Within RPBE on r2SCAN+rVV10 geometries, single Sc atom on freestanding pristine monolayer 1H-MoTe₂ (remark: the same calculation in r2SCAN+rVV10 missed its lab check; at its deepest site the atom has taken the place of one Mo, which it pushed off) is found to have an E_sheet + E_free atom − E_sheet+atom at the most stable site of 2.73 eV.